When the gas-phase dissociative electron attachment e⁻ + SiH2(NHtBu) → SiH(NHtBu)⁻ + H is calculated with PBE0-D3(BJ)//ωB97X-D3(BJ) (remark: not checked against measurements), the thermochemical threshold Eth(0 K) is 2.10 eV.

We ran DFT (r2SCAN) on an O atom (bonded to 1 In and 3 Zn; 2.90 Å from the defect) at an O vacancy holding one H (charge -1; as H on metal; the missing O was bonded to 2 In and 2 Zn; nearest metals Zn at 1.9 Å, In at 1.9 Å, Zn at 2.3 Å, In at 2.6 Å and Zn at 3.7 Å) in amorphous In-Ga-Zn oxide (In:Ga:Zn = 2:1:3) (remark: not checked against measurements; a learned potential made the glass; it may ionize in a larger cell; metals trap two of the electrons, and in HSE06 such forms are almost never as stable as charge +1; without the cell's charged background, about 0.2 eV higher per unit of positive charge; with the core hole its sign may differ) and found that its initial-state O 1s core-level binding energy shift relative to the O average in the defect-free film is -0.38 eV and its initial-state oxygen 1s core-electron binding energy minus that of the same atom without the defect is -0.12 eV.

When an O atom (bonded to 3 Ga at 1.85 to 2.07 Å) in a-InGaZnO (In:Ga:Zn = 2:2:1) (pristine structure from quench run 3) is calculated with r²SCAN with semicore states (remark: such values missed their lab check; a learned potential made the glass), the ¹⁷O QCC (C_Q) is 5.36 MHz.

We ran RPBE//rev-vdW-DF2 on CH3C-covered Mo/Si-terminated tetragonal MoSi2(110) (supercell area of 1.25 nm²) (remark: not checked against measurements; the surface itself rearranges; at best metastable in rev-vdW-DF2; a forced packing, past saturation) and found that its mean formation energy per adsorbate at 11.2 per nm², against CH4(g) and H2(g) is 3.69 eV.

We ran transition-state theory with Eckart tunneling on ωB97M-V//ωB97X-D3(BJ) on the gas-phase protolysis Ru(C2H5)Cp(CO)2 + CH3OH → Ru(CH3O)Cp(CO)2 + C2H6 (remark: this method missed its lab check on rates) and found that its log10 of the per-collision reaction probability at 100 °C in the high-pressure limit is -34.8, its log10 of the per-collision reaction probability at 200 °C in the high-pressure limit is -28.7, its log10 of the per-collision reaction probability at 300 °C in the high-pressure limit is -24.6 and its log10 of the per-collision reaction probability at 400 °C in the high-pressure limit is -21.8.

We ran LAK on r²SCAN geometries on an O atom (neighbours Ga at 1.81 Å (which has 3 O), Zn at 1.94 Å (4 O), Zn at 1.96 Å (4 O); 3.23 Å from the defect) at an O vacancy (charge +1; the missing O was bonded to 1 In, 1 Ga and 2 Zn; nearest metals Ga at 1.9 Å, Zn at 1.9 Å, In at 2.1 Å, Zn at 2.4 Å and In at 3.3 Å) in amorphous In-Ga-Zn oxide (In:Ga:Zn = 1:1:2) (remark: not checked against measurements; a learned potential made the glass; it may ionize in a larger cell; this form is never the stable one in HSE06) and found that its ¹⁷O Fermi contact term is -27.8 MHz, its smallest-magnitude ¹⁷O A-tensor principal component is -15.2 MHz, its intermediate-magnitude ¹⁷O A-tensor principal component is -15.7 MHz and its principal ¹⁷O hyperfine coupling constant of largest magnitude is -52.5 MHz.

We ran ωB97M-V//ωB97X-D3(BJ) on the gas-phase dissociation CoCp(C2H4)2 → Co(C2H4)2 + Cp (remark: not checked against measurements; the double hybrid and the other functionals disagree; spin-contaminated) and found that its bond cleavage energy at 0 K is 2.73 eV.

When the reaction CCH2CH2CO* + O* → CCHCH2CO* + OH* on Ru(0001) is calculated with harmonic transition-state theory on RPBE//rev-vdW-DF2, the lg(kf/s⁻¹) at 200 °C, site-normalised, unit coverages is -4.4, the lg(kf/s⁻¹) at 300 °C, site-normalised, unit coverages is -1.4, the lg(kf/s⁻¹) at 400 °C, site-normalised, unit coverages is 0.7 and the log10 of the backward rate constant in site⁻¹ s⁻¹ at 300 °C and unit coverages is 5.4.

When an O dangling bond (backed by one Al) near the interface of amorphous Al2O3 on monolayer MoS2 (0.3 Å into the amorphous Al2O3 from interface 2) is calculated with HISS (remark: one site in one model; a nearby site is lower; a lower state of another sort isn't counted; includes a wider rearrangement of the stack; the carrier is trapped on other atoms nearby; not converged with the cell's size; the same calculation in HSE06 missed its lab check), the U_eff = E(q+1) + E(q−1) − 2E(q) at q = 0 is -0.31 eV.

When an O atom (in Cl2MoO2; bonded to Mo) of reacted MoO2Cl2 (turned into Cl3MoO2 (with Cl from the slab, on Si)) on dimerized Si(100) (2×1) with a monolayer of Cl, one on each dimer atom (areal coverage of 0.85 per square nanometer) is calculated with HSE06 ΔSCF on r²SCAN+rVV10 geometries (remark: not checked against measurements; other products may be lower; less sure, as electrons probably drifted into a level that the hole pulls down), the O 1s binding energy shift relative to O bonded to Mo in gas-phase MoO2Cl2 is -1.41 eV.

When the antiphase boundary on (110) in SiC [F-43m] (after sliding sideways from the ideal structure, with 2×10²⁰ free holes per cm³) is calculated with LDA on r²SCAN geometries (remark: not checked against measurements), the planar fault energy is 1999 mJ/m².

When the Σ9 (114)[1-10] symmetric tilt grain boundary in rock-salt TiN is calculated with LAK + Landauer transport (remark: the same calculation in r2SCAN missed its lab check on pure metals' clean boundaries), the specific resistance (resistance × area) is 2.19 fΩ m², the mean probability of electron backscattering at the interface is 72.5 % and the area-normalized Landauer conductance is 0.3314 ×10¹⁵ S/m².

When the reaction Hf(OtBu)4 → C16H35HfO4* + H* (by C-H scission; Hf(OtBu)4 = tetrakis(tert-butoxo)hafnium) at a full inhibitor layer of bis(dimethylamino)dimethylsilane (bound by SiMe2(NMe2)2 → SiC4H12N* + C2H6N*; 1.3 per nm²), less one molecule per cell, on clean W(110) (surface cell area 1.48 nm²) is calculated with optB88-vdW//r²SCAN+rVV10 (remark: not checked against measurements; crowded by its periodic images), the activation barrier relative to the adsorbed state is 0.88 eV.

When AlCl3 adsorbed on Mo(110)-(2×1)-O with 0.5 ML O in threefold hollows (undissociated, 0.89 molecules/nm²) is calculated with rev-vdW-DF2 (remark: at best metastable, as a reacted form is lower in r2SCAN+rVV10), the shortest bond from adsorbate Al to surface O is 1.80 Å.

We ran r²SCAN+rVV10 on wurtzite Zn0.67Mg0.33O alloyed with Ca at 8.33% of the cation sites (stress-free, Zn28Mg16Ca4O48 SQS supercell, one configuration, monodomain) (remark: not checked against measurements) and found that its stress-form piezoelectric constant (e33) is 1.63 C/m², its stress-form piezoelectric constant (e31) is -0.64 C/m², its stress-form piezoelectric constant (e15) is -0.47 C/m² and its effective piezoelectric stress coefficient e31,f of a clamped film is -1.71 C/m².

We ran hybrid DFT (HSE06) on LaPdIn2 [Cmcm] (crystal structure from r2SCAN, cell edges a, c, b in order of increasing length) and found that its specific Sharvin conductance, (001) plane is 0.404 ×10¹⁵ S/m², its specific Sharvin conductance, (100) plane is 0.390 ×10¹⁵ S/m², its specific Sharvin conductance, (010) plane is 0.415 ×10¹⁵ S/m², its specific Sharvin conductance, (110) plane is 0.410 ×10¹⁵ S/m², its specific Sharvin conductance, (101) plane is 0.408 ×10¹⁵ S/m² and its specific Sharvin conductance, (011) plane is 0.430 ×10¹⁵ S/m².